Simulation summary

formula & case & method & remark & result \\
\hline
amorphous In-Ga-O with In:Ga = 1:1 & In atom (bonded to 6 O; 3.26 Å from the defect) at an O vacancy (charge +2; the missing O was bonded to 2 In and 1 Ga; nearest metals In at 2.1 Å, Ga at 2.5 Å, In at 2.6 Å, In at 3.2 Å and In at 3.3 Å) & r²SCAN & such values missed their lab check, which had only other elements; a learned potential made the glass; includes a lasting rearrangement of the glass & indium-115 quadrupolar coupling C_Q 206 MHz; EFG asymmetry parameter η 0.77 \\
face-centered cubic gold & vacancy-mediated Au self-diffusion, path: a nearest-neighbour hop & RPBE & the same calculation in PBEsol missed its lab check & lowest principal value of the migration dipole tensor, P$_{saddle}$ − ⟨P$_{ground}$⟩ with the ground state averaged over its orientations (positive when it dilates the lattice) 0.9 eV; intermediate principal value of the saddle-point elastic dipole tensor relative to the orientation-averaged ground state (positive = expansive) 1.5 eV; largest principal value of the saddle-point elastic dipole tensor relative to the orientationally averaged ground-state dipole tensor (positive for lattice expansion) 5.0 eV \\